Calculated properties

Si(001)-2×1 with all other surface sites capped by H, band of the symmetric B-H stretch of BH2 bonded to Ge and Si (one mode per cell) at the reacting site after the step B2H6(g) → BH3* + BH3(g) (at the two atoms of one dimer (bare Si and bare Ge)), cell area 2.4 nm²
functional: rev-vdW-DF2
remark: the product may have lower forms
harmonic normal-mode frequency: 2473 cm^-1

amorphous SiO2 surface carrying 4.1 × 10¹⁴ OH/cm², band of the wag of CH2 bonded to two C (one mode per cell) at the reacting site after the step O-H* + Si(nPr)(OMe)3 → O-Si(nPr)(OMe)2* + MeOH, cell area 1.5 nm²
functional: GGA-PBEsol
remark: such values missed their lab check in r2SCAN+rVV10; one small patch, and a learned potential made the glass; the product may have lower forms
harmonic normal-mode frequency: 1309 cm^-1